Simulation summary

Compound; Symmetry; System; Functional; Remark; Zr 3d E_B(defective) − E_B(pristine) in the initial-state picture for an atom 2.6 Å from the defect centre [eV]; Zr 3d E_B(defective) − E_B(pristine) in the initial-state picture for an atom 2.8 Å from the defect centre [eV]; Zr 3d E_B(defective) − E_B(pristine) in the initial-state picture for an atom 3.5 Å from the defect centre [eV]; Zr 3d E_B(defective) − E_B(pristine) in the initial-state picture for an atom 3.6 Å from the defect centre [eV]; Zr 3d E_B(defective) − E_B(pristine) in the initial-state picture for an atom 4.2 Å from the defect centre [eV]
ordered Hf0.5Zr0.5O2; Pc; C incorporated on the O sublattice paired with W incorporated on the Hf sublattice (CO–WHf), polar orthorhombic phase, alternating Hf/Zr (001) layers, charge state -2, O site coordinated by 2 Hf (2.13–2.25 Å) and 2 Zr (2.13–2.26 Å); r²SCAN; such values missed their lab check, which had only other elements; -0.52; -0.64; -0.71; -0.45; -0.52